DFT results

InGaZnO4 (amorphous, quench rate = 3 K/ps), Ga atom (bonded to 4 O; 2.49 Å from the defect) at interstitial H (charge -1; as H on metal; nearest metals Ga at 1.7 Å, Zn at 1.8 Å, Ga at 2.5 Å, In at 2.9 Å and In at 3.2 Å) by HSE06 on r²SCAN geometries (remark: such values missed their lab check; a learned potential made the glass; usually not the lowest form at this charge) -> quadrupole coupling C_Q of ⁷¹Ga -20.0 MHz